Crystal	Functional	Remark	Single-path hopping rate in the most favourable direction at 25 °C [s⁻¹]	Single-path hopping rate in the most favourable direction at 100 °C [s⁻¹]	Single-path hopping rate in the most favourable direction at 250 °C [s⁻¹]	Single-path hopping rate in the most favourable direction at 400 °C [s⁻¹]
single Mo atom adsorbed on a pseudomorphic Co bilayer on Cu(100)	transition-state theory on r²SCAN+rVV10 with PBEsol's prefactor	not checked against measurements; functionals disagree on its spin; the added element's arrangement is assumed	470000	9.7e+06	3.1e+08	2.1e+09